First-principles data

compound & space group & method & theoretical spin-orbit-corrected direct band-gap energy [eV] \\
\hline
CuZn2AlTe4 & I-42m, tetragonal & r2SCAN+rVV10 & 1.51 \\